DFT results

Crystal & Space group & System & Method & Unit-cell parameter a [Å] & c [Å] & Average distance from the dopant site to its 6 nearest neighbors [Å] & Volume change per atom [%] \\
\hline
indium scandium gallium oxide In$_{2}$ScGaO$_{6}$ & No. 146 & Cd incorporated on the Ga sublattice, 1 in 4 & PBEsol & 5.365 & 14.27 & 2.216 & 2.410 \\